aqueous half-reaction [VOF(H2O)4]⁺ + e⁻ ⇌ [VF(OH)2(H2O)3] by PBE0-D3(BJ)/SMD//B3LYP-D4 with no outer waters and a literature proton hydration energy (remark: the same calculation in ωB97M-V/SMD missed its lab check; the method's mean absolute error on like measurements is 0.38 V) → E⁰ vs. standard hydrogen electrode 0.12 V
aqueous redox couple [TeO2F3(OH)]²⁻/[TeOF3(OH)]²⁻, written as [TeO2F3(OH)]²⁻ + 2 H⁺ + 2 e⁻ ⇌ [TeOF3(OH)]²⁻ + H2O by LC-ωPBE-D3(BJ)/SMD//B3LYP-D4 with no outer waters (remark: the same calculation in ωB97M-V/SMD missed its lab check; the method's mean absolute error on like measurements is 0.44 V) → E⁰ vs. standard hydrogen electrode 0.99 V
aqueous half-reaction [TiOCl4]²⁻ + H2O + H⁺ + e⁻ ⇌ [TiCl4(OH)(H2O)]²⁻ by LC-ωPBE-D3(BJ)/SMD//B3LYP-D4 with no outer waters (remark: the same calculation in ωB97M-V/SMD missed its lab check; the method's mean absolute error on like measurements is 0.44 V) → E⁰ vs. standard hydrogen electrode 0.00 V
reduction [WO2F4]²⁻ + e⁻ = [WO2F4]³⁻ in aqueous solution by r²SCAN-D4/SMD//B3LYP-D4 with 12 explicit outer waters (remark: the method's mean absolute error on like measurements is 0.30 V) → E⁰ vs. standard hydrogen electrode -1.47 V
electrode reaction [MoOF(OH)3(H2O)]⁻ + H⁺ + e⁻ ⇄ [MoF(OH)4(H2O)]⁻ (aqueous) by ωB97M-V/SMD//B3LYP-D4 with 12 explicit outer waters (remark: the method's mean absolute error on like measurements is 0.19 V) → E⁰ vs. standard hydrogen electrode -0.30 V
the aqueous half-reaction [Cu(C8H4O4)(H2O)4] + e⁻ ⇌ [Cu(C8H4O4)(H2O)2]⁻ + 2 H2O, ligand, in any protonation state: phthalate by r²SCAN-D4/SMD//B3LYP-D4 with 12 explicit outer waters (remark: the method's mean absolute error on like measurements is 0.30 V) → E⁰ vs. standard hydrogen electrode -0.06 V
reduction [As(C6H4O2)(OH)4]⁻ + 2 H⁺ + 2 e⁻ → [AsO(C6H4O2)]⁻ + 3 H2O in aqueous solution, ligand, in any protonation state: catecholate by LC-ωPBE-D3(BJ)/SMD//B3LYP-D4 with no outer waters (remark: the same calculation in ωB97M-V/SMD missed its lab check; the method's mean absolute error on like measurements is 0.44 V) → E⁰ vs. standard hydrogen electrode 0.41 V
the aqueous half-reaction [AsO2(C2O4)(OH)]²⁻ + 2 H⁺ + 2 e⁻ ⇌ [AsO(C2O4)(OH)]²⁻ + H2O, ligand, in any protonation state: oxalate by DLPNO-CCSD(T)/CBS//B3LYP-D4 plus ωB97M-V/SMD solvation with no outer waters (remark: the same calculation in ωB97M-V/SMD missed its lab check; the method's mean absolute error on like measurements is 0.29 V) → E⁰ vs. standard hydrogen electrode 0.50 V